collision-limit rate theory on ωB97M-V//ωB97X-D3(BJ) gives the protolytic cleavage of a ligand from RhCl(PF3)2 by (CH3)3CNH2 yielding Rh((CH3)3CNH)(PF3)2 and HCl in the gas phase (remark: this method missed its lab check on rates; no saddle was found, and the real rate may be far lower; the pair may be trapped as a complex) a log10 per-collision reaction probability (upper bound, 100 °C, high-pressure limit) of -12.3, a log10 per-collision reaction probability (upper bound, 200 °C, high-pressure limit) of -10.1, a log10 per-collision reaction probability (upper bound, 300 °C, high-pressure limit) of -8.7 and a log10 per-collision reaction probability (upper bound, 400 °C, high-pressure limit) of -7.7.

collision-limit rate theory on ωB97M-V//ωB97X-D3(BJ) gives the homogeneous gas reaction in which ScH2Cl and SiH4 swap ligands to yield ScH3 and SiH3Cl (remark: not checked against measurements; no saddle was found, and the real rate may be far lower) a log10 per-collision reaction probability (upper bound, 100 °C, high-pressure limit) of -19.8, a log10 per-collision reaction probability (upper bound, 200 °C, high-pressure limit) of -15.7, a log10 per-collision reaction probability (upper bound, 300 °C, high-pressure limit) of -12.9 and a log10 per-collision reaction probability (upper bound, 400 °C, high-pressure limit) of -11.0.